With r²SCAN, we obtain for an O atom (of a hydroxyl; neighbours In at 2.17 Å (which has 6 O), In at 2.19 Å (3 O); H at 1.048 Å; 1.05 Å from the defect) at interstitial H (charge -1; as a hydroxyl; nearest metals Ga at 2.2 Å, In at 2.6 Å, In at 2.6 Å, Zn at 2.9 Å and In at 3.4 Å) in amorphous InGaZnO4 (cooled at 270 K/ps) (remark: not checked against measurements; a learned potential made the glass; it may ionize in a larger cell; metals trap two of the electrons, and in HSE06 such forms are almost never as stable as charge +1; without the cell's charged background, about 0.2 eV higher per unit of positive charge; with the core hole its sign may differ) an initial-state O 1s binding energy relative to the average for oxygen in the defect-free film of -0.11 eV and an O 1s binding energy shift in the initial-state approximation, relative to the same atom without the defect of 0.00 eV.